When the titanium phosphide Ti₃P (space group I4̄, #82) is calculated with r²SCAN, the volume is 15.3 Å³/atom.

When RbFeCl3 (space group Amm2) is calculated with r2SCAN+rVV10, the formation energy is -1.66 eV per atom.

When the lithium copper sulfide Li₂Cu₅S₅ (space group R3m, #160) (spin-unpolarized) is calculated with r²SCAN, the volumetric mass density is 4.35 g cm⁻³, the E_coh per atom is 3.69 eV per atom and the density of states at the Fermi level is 0.631 per eV per atom.

When Mg₂B₆O₁₁ (space group C2, #5) is calculated with r2SCAN0, the computed direct gap E_g^dir is 9.87 eV, the volumetric mass density is 3.29 g cm⁻³ and the decomposition energy (negative if stable) is 40 meV per atom.

We ran HSE06 on the cesium silver fluoride Cs₂AgF₅ (space group F222, #22) and found that its computed direct gap E_g^dir is 2.18 eV.

When IrTeI (space group F4̄3m, #216) is calculated with r2SCAN+D3, the formation energy is -0.22 eV per atom.

When CoNi₁₄In₇ intermetallic (space group Amm2, #38) (compare: mixture) is calculated with RPBE against the same mixture relaxed again, the ΔE_RPBE vs. competing-phase mixture is 54 meV per atom.

When Hf₃Ir₂PdAl₃ intermetallic (space group P6̄2m, #189) is calculated with PBE, the computed band-gap energy is 0.00 eV.